First-principles data

Ag4YBa in F-43m; r2SCAN-L; density of states within about 0.2 eV of the Fermi level 0.779 states/eV per atom
Pd6AuIn2 in C2/m; MS-B86bl; density of states within about 0.2 eV of the Fermi level 0.428 states/eV per atom
CrTe2 in Pnnm; GGA-PBEsol (remark: not the ground state); density of states within about 0.2 eV of the Fermi level 0.538 states/eV per atom; largest spin moment on one atom 2.315 μB
Sr2Ni3ZnGe4 in P-4m2; HSE12; density of states within about 0.2 eV of the Fermi level 0.296 states/eV per atom
Ir5Co in Cmmm; DFT-LDA; density of states within about 0.2 eV of the Fermi level 1.087 states/eV per atom
PdCo in P4/nmm; GGA-PBEsol; density of states within about 0.2 eV of the Fermi level 0.980 states/eV per atom; mean Fermi velocity 3.605 10⁵ m/s; spin polarisation near the Fermi level -59.53 %; largest spin moment on one atom 1.815 μB; orbital moment of the most magnetic element 0.080 μB [experimental value: PdCo (phase not stated): ordered moment 1.97 μB (for Co, neutron diffraction)]
NiPdGe2 in P21/m, uniaxially strained by -1.2% along [001]; rev-vdW-DF2; density of states within about 0.2 eV of the Fermi level 0.348 states/eV per atom; energy relative to the unstrained cell 0.759 meV/atom; uniaxial stress, positive in tension -1.104 GPa
Ti2In in Cmcm; DFT-LDA; density of states within about 0.2 eV of the Fermi level 1.081 states/eV per atom
Cu2Ba2AsSbF2 in P4mm; HSE06 hybrid DFT; density of states within about 0.2 eV of the Fermi level 0.244 states/eV per atom
Al2AuPtLa in P4/nmm, fixed LaPtAuGa2 cell; DFT-LDA; density of states within about 0.2 eV of the Fermi level 0.636 states/eV per atom
MoNb2S2Se4 in P3m1; GFN1-xTB (tight binding) (remark: doubtful: it relaxed to a cell whose proportions differ from the given one's by over 8%); density of states within about 0.2 eV of the Fermi level 1.039 states/eV per atom
Pt4Te in P-421c, fixed Pt4Se cell; MS-PBEl (remark: doubtful: the average over energy may be far from the value at the Fermi level itself, and can even change the other way); density of states within about 0.2 eV of the Fermi level 0.366 states/eV per atom
PbMg7 in P-6m2; WC; density of states within about 0.2 eV of the Fermi level 0.431 states/eV per atom
Ta2RuCo3Ni2 in Cmmm; mBEEF; density of states within about 0.2 eV of the Fermi level 0.337 states/eV per atom; spin polarisation near the Fermi level -70.87 %; largest spin moment on one atom 1.238 μB
Sn2InNi4Sb in I4/mmm; GGA-PBEsol; density of states within about 0.2 eV of the Fermi level 0.636 states/eV per atom
ZrTaSe2 in P63/mmc; HSE06 hybrid DFT; density of states within about 0.2 eV of the Fermi level 0.903 states/eV per atom; shear modulus (Hill average) 31.24 GPa; Young's modulus (Hill average) 84.88 GPa; elastic constant C11 172.4 GPa; elastic constant C12 38.70 GPa; elastic constant C13 47.75 GPa
Nb4Mn in I4/m, on the lattice of V4Mn; WC; density of states within about 0.2 eV of the Fermi level 0.627 states/eV per atom
Ga2Ni5Mn in I4/mmm; r2SCAN meta-GGA (remark: not the ground state); density of states within about 0.2 eV of the Fermi level 0.601 states/eV per atom; spin polarisation near the Fermi level -34.81 %; largest spin moment on one atom 3.675 μB
ZnSbP in R3m, fixed HgSbP cell; LDA (VWN); density of states within about 0.2 eV of the Fermi level 0.379 states/eV per atom; mean Fermi velocity 6.702 10⁵ m/s
AlPt2Mn in Cmmm, (010) in-plane biaxial strain of +3%; GGA-PBEsol (remark: not the ground state); density of states within about 0.2 eV of the Fermi level 0.523 states/eV per atom; mean Fermi velocity 4.386 10⁵ m/s; spin polarisation near the Fermi level -8.09 %; largest spin moment on one atom 3.715 μB; orbital moment of the most magnetic element 0.039 μB; energy relative to the unstrained cell 15.19 meV/atom
LiNi3C in Pm-3m; GGA-PBEsol; density of states within about 0.2 eV of the Fermi level 0.903 states/eV per atom; spin polarisation near the Fermi level 15.51 %; shear modulus (Hill average) 54.96 GPa; Young's modulus (Hill average) 149.7 GPa; elastic constant C11 354.3 GPa; elastic constant C12 93.92 GPa
Ta3Hf3Si4 in Amm2; GGA-PBEsol; density of states within about 0.2 eV of the Fermi level 0.303 states/eV per atom
L12 NbRu3 in Pm-3m; SCAN; density of states within about 0.2 eV of the Fermi level 1.077 states/eV per atom; mean Fermi velocity 4.878 10⁵ m/s
BaLaMn2S5 in P4/mmm, +1.5% biaxial strain in the (001) plane; OFR2; density of states within about 0.2 eV of the Fermi level 0.198 states/eV per atom; spin polarisation near the Fermi level 54.47 %; largest spin moment on one atom 3.934 μB